Simulation summary

amorphous SiO2 with 4.1 OH per nm², (2,4-dimethylpentadienyl)(ethylcyclopentadienyl)ruthenium adsorbed on a full inhibitor layer of butylphosphonic acid (bound by BuPO3H2 + OH* → PC4H10O3* + H2O; 3.4 per nm²), 1.45 nm² cell by optB88-vdW//r²SCAN+rVV10 (remark: not checked against measurements; one patch of a glass that a learned potential made; the slab has a lower form) => molecular adsorption energy (negative if bound) -1.18 eV
pristine Mo(110), MoCl5 adsorbed on a full inhibitor layer of diethyl disulfide (bound by Et2S2 → 2 C2H5S*; 2.6 per nm²), less one molecule per cell,, 1.54 nm² of surface per supercell by optB88-vdW//r²SCAN+rVV10 (remark: not checked against measurements; the inhibitors move aside, over an unknown barrier) => molecular adsorption energy (negative if bound) -6.11 eV
TiN(111):F (one F in each N site of the next layer to grow), Mo(CO)6 adsorbed, 0.93 nm² of surface per supercell by r²SCAN+rVV10 (remark: not checked against measurements) => molecular adsorption energy (negative if bound) -0.43 eV
pristine Ru(0001), tetrakis(tert-butoxo)hafnium adsorbed, 1.57 nm² of surface per supercell by RPBE//r²SCAN+rVV10 (remark: not checked against measurements) => molecular adsorption energy (negative if bound) 2.02 eV
a-HfO2 with an OH site density of 6.7 sites/nm², tetrakis(ethylmethylamido)hafnium adsorbed on a full inhibitor layer of acetic acid (bound by AcOH + OH* → C2H3O2* + H2O; 6.7 per nm²), less one molecule per cell,, 1.19 nm² of surface per supercell by rev-vdW-DF2//r²SCAN+rVV10 (remark: not checked against measurements; crowded by its periodic images; one patch of a glass that a learned potential made) => molecular adsorption energy (negative if bound) -0.66 eV
a-Si3N4 with 4.3 NH2/nm² and 4.3 NH/nm², (dimethylamino)trimethylsilane adsorbed, 1.16 nm² of surface per supercell by rev-vdW-DF2//r²SCAN+rVV10 (remark: not checked against measurements; one patch of a glass that a learned potential made; the slab has a lower form) => molecular adsorption energy (negative if bound) -0.63 eV
pristine W(110), Mo(C6H6)2 adsorbed on a full inhibitor layer of acetylacetone (enol) (bound by Hacac → C5H7O2* + ½ H2; 2.7 per nm²), less one molecule per cell,, 1.48 nm² of surface per supercell by optB88-vdW//r²SCAN+rVV10 (remark: not checked against measurements; a structure isn't fully relaxed) => molecular adsorption energy (negative if bound) -1.36 eV
pristine Cu(111), hexamethyldisilazane adsorbed, 0.88 nm² of surface per supercell by rev-vdW-DF2//r²SCAN+rVV10 (remark: this method missed its lab check on desorption; crowded by its periodic images) => molecular adsorption energy (negative if bound) -0.64 eV
a-Al2O3 with an OH site density of 7.2 sites/nm², dichlorodimethylsilane adsorbed, 1.11 nm² of surface per supercell by optB88-vdW//r²SCAN+rVV10 (remark: not checked against measurements; one patch of a glass that a learned potential made; the slab has a lower form) => molecular adsorption energy (negative if bound) -0.99 eV
bare C54-TiSi2(001) slab, tetrakis(dimethylamido)hafnium adsorbed on a full inhibitor layer of butanethiol (bound by BuSH → C4H9S* + H*; 5.1 per nm²), less one molecule per cell,, 1.57 nm² of surface per supercell by optB88-vdW//r²SCAN+rVV10 (remark: not checked against measurements; includes a rearrangement of the surface; the slab has a lower form) => molecular adsorption energy (negative if bound) -0.91 eV